tetragonal La₂YSi₂ (No. 127); r2SCAN; heat of formation -0.76 eV/atom
rhombohedral Ca₂PdZn₃ (No. 166); r2SCAN; resistivity–mean free path product along the worst axis 11.8 ×10⁻¹⁶ Ω m²
tetragonal MgCu₆Si₂ (No. 123); r2SCAN; modulus of rigidity (G) 28.4 GPa; E-modulus 79.3 GPa; Poisson's ratio 0.39; mass density 6.34 g/cm^3; bulk modulus (K) 123 GPa; AU 5.4
SrLa2MgCo (P4/mmm); r2SCAN; density of electronic states at εF 0.70 per eV per atom